DFT results

[r2SCAN] Zr₃GeSi(010) (Cmmm): workfunction = 3.3 eV
[r2SCAN] TaInCa₂O₆(111) (P2₁/c): γ_surf = 1.4 J/m²
[r2SCAN] Tb₃Sb₅O₁₂ (I4̄3m): E_form = -2.4 eV per atom
[r2SCAN+U] strontium copper titanate (Im3̄): magnetic moment per atom = 0.0 μB/atom
[r2SCAN] Au₂Pd₃Ba(112̄1) (P6/mmm): workfunction = 4.1 eV
[Meep, on r2SCAN] Zn₅Ni₆Y₃ (Immm): ER of the wire-grid polarizer (WGP) at 248 nm = 18.4 dB, pass-axis transmittance of the wire grid at 248 nm = 42 %
[Boltzmann equation in r2SCAN] Zr₄Sr₃BaO₁₂ (Pm): off-diagonal fraction κOD/κL at 300 K (BTE, r2SCAN) = 26.11 %, ratio of κL in the most conductive direction to that in the least conductive at 300 K (Boltzmann transport, r²SCAN) = 1.12, minimum over directions of the lattice thermal conductivity κl at 300 K from r2SCAN Boltzmann transport = 2.51 W m-1 K-1, mean relative phonon linewidth at 300 K (r2SCAN) = 3.8 %, isotropic average of the lattice thermal conductivity tensor at 300 K (Boltzmann transport, r2SCAN meta-GGA) = 2.68 W m-1 K-1
[r2SCAN] SrGeTeO6 (P312), temperature: 300: lattice thermal conductivity κL in the c direction at 300 K from the phonon BTE with the r2SCAN functional = 5.82 W m-1 K-1
[r2SCAN] MoW₂Hf₃B₄ (Amm2): volumetric mass density = 13.58 g/cm^3, E_compound − E_competing phases = 95 meV per atom, crystal binding energy relative to isolated atoms = 7.14 eV per atom, total DOS at the Fermi energy = 0.27 per eV per atom
[r2SCAN] AgNdO₂ (R3̄m): V/N = 19 A^3/atom
[r2SCAN] GaPd₃Y₄ (Pmm2): E_form = -0.9 eV per atom
[r2SCAN] Ga₂Zn₃O₆ (R3m): κL along the highest-κ direction at 300 K (r2SCAN, BTE) = 11.01 W m-1 K-1